{"formula": "clean zb ZnS(110) slab", "case": "etch step F2(g) → F (on 1 S) + F (on 1 Zn) (F2 breaking its F-F bond), 1.22 nm² cell", "xc": "ωB97M-V//r2SCAN+rVV10", "remark": "not checked against measurements", "E(product) − E(separated reactants) [eV]": -3.34}
{"formula": "reaction Ti(Cp)* + H* → Ti* + CpH* on Si/Ti-terminated C54-TiSi2(131) (axes a < b < c)", "xc": "r2SCAN+rVV10//rev-vdW-DF2", "remark": "this method puts whole depositions too far uphill", "reaction energy with each species adsorbed separately [eV]": 1.71}
{"formula": "splitting of surface-bound CH₂CHCH into surface-bound CH₂CCH and H on the Al/Rh-terminated (110) face of RhAl already carrying 5.9 Al(CH₃) adsorbates per square nanometer", "case": "1.01 nm² cell", "xc": "optB88-vdW//rev-vdW-DF2", "remark": "not checked against measurements; the layer rearranges into a higher form than its reference, and a lower one may exist; an adsorbed state may be short-lived", "reaction energy with each species adsorbed separately [eV]": 0.49}
{"formula": "amorphous HfO2 with 6.7 OH per nm²", "case": "reaction O-H* + Ta(NtBu)(NEt2)3 → O-Ta(NtBu)(NEt2)2* + HNEt2 (first ligand exchange), 1.19 nm² cell", "xc": "HSE06-D3(BJ)//r2SCAN+rVV10", "remark": "not checked against measurements; one patch of a glass that a learned potential made; other bonds change too", "energy of the separated products relative to the separated reactants [eV]": -2.03, "reaction energy from separated reactants to adsorbed products, before desorption [eV]": -2.67, "product desorption energy [eV]": 0.64}
{"formula": "the reaction CHCCH* → CHC* + CH* on Hf/N-terminated HfN(100)", "xc": "r2SCAN+rVV10//rev-vdW-DF2", "remark": "not checked against measurements", "reaction energy with each species adsorbed separately [eV]": 1.28}
{"formula": "*HCHO → *HCO + *H over Ir(100)", "xc": "RPBE//rev-vdW-DF2", "remark": "not checked against measurements", "reaction energy with each species adsorbed separately [eV]": -0.74}
{"formula": "dissociation of adsorbed HCOOH into adsorbed HCOO and H on Mo(321) with 1.2 preadsorbed ethylbenzene molecules per nm²", "case": "1.67 nm² cell, PhEt: ethylbenzene", "xc": "r2SCAN+rVV10//rev-vdW-DF2", "remark": "not checked against measurements", "reaction energy with each species adsorbed separately [eV]": -1.41}
{"formula": "reaction SiF* → F* + Si* on Si-terminated tetragonal WSi2(112) precovered with 12.1 O per nm²", "case": "1.24 nm² cell", "xc": "optB88-vdW//rev-vdW-DF2", "remark": "not checked against measurements; the surface itself rearranges; the layer rearranges into a higher form than its reference, and a lower one may exist; an adsorbed state may be short-lived; may include a further rebuilding of the surface", "reaction energy with each species adsorbed separately [eV]": -0.72}
{"formula": "MoSi₂(110) surface step PH₃(a) → PH₂(a) + H(a) (tetragonal phase, Mo/Si-terminated)", "xc": "RPBE//rev-vdW-DF2", "remark": "not checked against measurements", "reaction energy with each species adsorbed separately [eV]": 0.24}
{"formula": "dissociation of adsorbed SiHCH₂CHCH₂ into adsorbed CH₂CHCH₂ and SiH on Ni/Si-terminated NiSi(010) (lattice parameters b < a < c)", "xc": "RPBE//rev-vdW-DF2", "remark": "not checked against measurements", "reaction energy with each species adsorbed separately [eV]": 0.02}
{"formula": "normal-density amorphous SiO₂ generated by bond switching", "case": "reaction Si-O + HBr → Si-Br + H-O of one molecule with one Si-O bond, at one 1.63 Å bond picked for a low product, with the attacked Si bonded to 4 O, and the leaving O to 2 Si at an angle of 133° to the bond", "xc": "r2SCAN on r2SCAN+rVV10 geometries", "remark": "the same calculation in r2SCAN+rVV10 missed its lab check on reaction energies; the glass is a bond-switching model", "net reaction energy E_rxn (reference: molecule in vacuum and empty glass matrix, negative values favorable) [eV]": 0.17}
{"formula": "hydroxylated α-phase Al₂O₃(0001) at 15.3 bridging OH per nm²", "case": "reaction O-H* + O-W(NtBu)2(NMe2)* → (O)2W(NtBu)2* + HNMe2 (later ligand exchange; following O-H* + W(NtBu)2(NMe2)2 → O-W(NtBu)2(NMe2)* + HNMe2; the grafted W is bonded to one O and two OH of the surface), 1.37 nm² cell", "xc": "rev-vdW-DF2//r2SCAN+rVV10", "remark": "not checked against measurements", "reaction energy to the infinitely separated products, at the most favorable site found [eV]": 0.83, "reaction energy with the products still adsorbed [eV]": -0.09}
{"formula": "AlCl₂I* → AlClI* + Cl* on the Al-terminated D0₂₃ ZrAl₃(110) surface", "xc": "rev-vdW-DF2", "remark": "this method puts whole depositions too far uphill", "reaction energy with each species adsorbed separately [eV]": -0.06}
{"formula": "CH₃O* → CH₃* + O* on the Al-terminated NiAl(100) surface", "xc": "rev-vdW-DF2", "remark": "not checked against measurements", "reaction energy with each species adsorbed separately [eV]": -1.23}
{"formula": "the reaction SiH3CH3* → CH3* + SiH3* on Ru/Si-terminated CsCl-type RuSi(110) precovered with 14.4 Si per nm²", "case": "0.97 nm² cell", "xc": "r2SCAN+rVV10//rev-vdW-DF2", "remark": "not checked against measurements; the surface itself rearranges; the layer rearranges into a higher form than its reference, and a lower one may exist", "reaction energy with each species adsorbed separately [eV]": -0.39}
{"formula": "amorphous-phase GeSe", "case": "reaction Ge-Se + NH3 → Ge-NH2 + H-Se of one molecule with one Ge-Se bond, at one 2.4 Å bond picked as typical, with the attacked Ge bonded to 2 Se and 2 Ge, and the leaving Se to 2 Ge at an angle of 94° to the bond", "xc": "rev-vdW-DF2 on r2SCAN+rVV10 geometries", "remark": "the same calculation in r2SCAN+rVV10 missed its lab check on reaction energies; a learned potential made the glass; other bonds change too", "net reaction energy E_rxn (reference: molecule in vacuum and empty glass matrix, negative values favorable) [eV]": 1.04}
{"formula": "the reaction SiCl* → Cl* + Si* on Si-terminated TaSi2(10-12) precovered with 11.8 Si per nm²", "case": "1.53 nm² cell", "xc": "rev-vdW-DF2", "remark": "not checked against measurements; the surface itself rearranges; the layer rearranges into a higher form than its reference, and a lower one may exist", "reaction energy with each species adsorbed separately [eV]": -0.28}
{"formula": "Al–F bond cleavage in adsorbed Al(N(CH₃)₂)F to give adsorbed Al(N(CH₃)₂) and F on Al/Ru-terminated RuAl(110)", "xc": "r2SCAN+rVV10//rev-vdW-DF2", "remark": "this method puts whole depositions too far uphill; the slab's lower magnetic state isn't used", "reaction energy with each species adsorbed separately [eV]": 1.03}
{"formula": "amorphous-phase La₂Si₂O₇", "case": "reaction La-O + H2 → La-H + H-O of one molecule with one La-O bond, at one 2.43 Å bond picked as typical, with the attacked La bonded to 8 O, and the leaving O to 1 Si and 2 La at angles of 108° and 157° to the bond", "xc": "PBE0-D3(BJ) on r2SCAN+rVV10 geometries", "remark": "the same calculation in r2SCAN+rVV10 missed its lab check on reaction energies; a learned potential made the glass; other bonds change too; the search is unsure in glasses with a metal; the attacked bond doesn't fully break", "net reaction energy E_rxn (reference: molecule in vacuum and empty glass matrix, negative values favorable) [eV]": 1.48}
{"formula": "SiH₂I₂(ads) → SiHI₂(ads) + H(ads) on Si-terminated NbSi₂(10-12), CH₃-precovered at 7.8 nm⁻²", "case": "1.53 nm² cell", "xc": "RPBE//rev-vdW-DF2", "remark": "not checked against measurements; the surface itself rearranges; an adsorbed state may be short-lived; it may split as it lands; the layer rearranges into a higher form than its reference, and a lower one may exist; an adsorbate has partly split; may include a further rebuilding of the surface", "reaction energy with each species adsorbed separately [eV]": 0.67}
{"formula": "reaction CoI* → Co* + I* on the Co/Si-terminated CoSi₂(110) surface", "xc": "optB88-vdW//rev-vdW-DF2", "remark": "this method puts whole depositions too far uphill", "reaction energy with each species adsorbed separately [eV]": -0.22}
{"formula": "fivefold site on the (100) surface of ScF₃", "case": "ligand transfer F* + HCOOH → HCOO* + HF, which hands HCOO to a top Sc atom (originally bonded to 5 F), 1.62 nm² cell", "xc": "ωB97M-V//r2SCAN+rVV10", "remark": "not checked against measurements; the product has a lower form", "ΔE (separated reactants → separated products) [eV]": -0.12, "E_des of the gaseous product [eV]": 1.36}
{"formula": "AlH(CH₃)₂* + CuI* → AlH(CH₃)₂I* + Cu* reaction on η2-phase CuAl(001) (Al/Cu-terminated, b < c < a)", "xc": "RPBE//rev-vdW-DF2", "remark": "this method puts whole depositions too far uphill", "reaction energy with each species adsorbed separately [eV]": 0.39}
{"formula": "porous organosilicate glass (SiCOH) with two methyl groups to three Si (modelled as Si27C18O45H54)", "case": "reaction Si-O + H2S → Si-SH + H-O of one molecule with one Si-O bond, at one 1.62 Å bond picked as typical, with the attacked Si bonded to 3 O and 1 C, and the leaving O to 2 Si at an angle of 141° to the bond", "xc": "r2SCAN+rVV10", "remark": "this method missed its lab check on reaction energies; the glass is a bond-switching model", "net reaction energy E_rxn (reference: molecule in vacuum and empty glass matrix, negative values favorable) [eV]": 0.70}
{"formula": "β-Si₃N₄(0001) passivated by 6.0 NH₂ and 6.0 NH per nm²", "case": "etch step (*N)2(*NH)Si(NH2) + HF(g) → (*N)(*NH)SiF(NH2) + *NH (HF breaking the Si-N back bond (to *N), with a neighbouring group of the surface as the proton's relay), 1.50 nm² cell", "xc": "r2SCAN+rVV10", "remark": "not checked against measurements", "E(product) − E(separated reactants) [eV]": -0.28, "lowest reaction energy found among the sites, separated reactants to product [eV]": -0.41}
{"formula": "reaction AlH2(Me-amd)* → AlH2* + Me-amd* on Al-terminated Ni2Al3(10-11)", "case": "Me-amd: N,N'-dimethylacetamidinate", "xc": "rev-vdW-DF2", "remark": "this method puts whole depositions too far uphill", "reaction energy with each species adsorbed separately [eV]": 0.10}
{"formula": "reaction Zr(CH2)(CH3)Cp2* → Zr(CH3)Cp2* + CH2* on Si-terminated ZrSi2(021) (axes c < a < b)", "xc": "optB88-vdW//rev-vdW-DF2", "remark": "this method puts whole depositions too far uphill", "reaction energy with each species adsorbed separately [eV]": 0.12}
{"formula": "the reaction cyclo[CCHCH2CH2CHCHCH2CH]* → cyclo[CCH2CH2CHCCHCH2CH]* + H* on Pt(111)", "xc": "RPBE//rev-vdW-DF2", "remark": "not checked against measurements", "reaction energy with each species adsorbed separately [eV]": -0.09}
{"formula": "dissociation of adsorbed AlH₂(Me-amd) into adsorbed AlH₂ and adsorbed Me-amd on Cu(111)", "case": "Me-amd: N,N'-dimethylacetamidinate", "xc": "r2SCAN+rVV10//rev-vdW-DF2", "remark": "this method puts whole depositions too far uphill", "reaction energy with each species adsorbed separately [eV]": 0.59}
{"formula": "H-terminated Si(100)-(2×1) (one H per dimer atom)", "case": "etch step (*Si)2(*SiH)SiH + H(g) → (*Si)2SiH2 + *SiH (H• breaking the Si-Si dimer bond; doped with P; P in place of a subsurface Si, two bonds from the site), 1.18 nm² cell", "xc": "HSE06-D3(BJ)//r2SCAN+rVV10", "remark": "not checked against measurements; a state is metallic, and so sensitive to the k-mesh; its electronic state is in doubt", "product energy relative to the separated reactants at the best site found [eV]": -1.86}
{"formula": "reaction Sc(cyclo[CCHCHCHCH])CpCl* → ScCpCl* + cyclo[CCHCHCHCH]* on Sc/Si-terminated ScSi(010) (axes c < a < b)", "xc": "optB88-vdW//rev-vdW-DF2", "remark": "this method puts whole depositions too far uphill", "reaction energy with each species adsorbed separately [eV]": 0.93}
{"formula": "otherwise H-covered Ge(001)-2×1", "case": "reaction Ga(CH3)2* + H* → GaCH3* + CH4(g) (elimination from an adsorbed fragment; the group's CH3 leaves with the other site's H) at the two atoms of one dimer (Ge-Ga(CH3)2 and Ge-H), 2.56 nm² cell", "xc": "RPBE//r2SCAN+rVV10", "remark": "not checked against measurements", "ΔE to the non-interacting products (reaction energy) [eV]": 0.22, "ΔE_rxn (adsorbed products, before desorption) [eV]": 0.33, "product desorption energy [eV]": -0.10}